LaB2O4Cl (P-1, No. 2), at 300 K by r²SCAN => cubic force at classical thermal amplitudes (% of harmonic) 13, four-phonon percentage of the total scattering rate of heat-carrying phonons 11, coherence contribution to lattice thermal conductivity in percent 7